DFT results

We ran harmonic transition-state theory on rev-vdW-DF2 on Ru(CH2CHCHCH2)(CO)3* → Ru(CH2CHCHCH2)(CO)2* + CO* on CH2CHCHCH2-precovered Ru(0001) (1.9 CH2CHCHCH2/nm²) (slab area 1.59 × 10⁻¹⁴ cm² per cell) (remark: this method missed its lab check on clean surfaces' barriers; may be too fast, as any rise to the separated fragments isn't counted) and found that its common logarithm of the reaction probability per surface collision from the gas phase at 300 °C, layer blocking not included is 0.0.
When the recoil ejection of SiF(OH) from the surface of α-quartz SiO2(0001) (9.7 geminal Si–OH per nm²) modified with HF at 0.7 nm⁻² (18.82 eV center-of-mass recoil of SiF(OH) along the outward normal, with its Si atom 3.17 Å below the highest atom and 2 Si-O bonds to the substrate, cell area 1.44 nm², T = 0 K, one trajectory) is calculated with r2SCAN molecular dynamics (remark: may be off, as the trajectory didn't conserve energy well), the potential energy gain after 138.2 fs is 11.60 eV, the potential energy gain after 175.55 fs is 12.84 eV, the potential energy gain after 218.84 fs is 12.61 eV, the potential energy gain after 251.13 fs is 12.71 eV and the potential energy gain after 281.71 fs is 12.75 eV.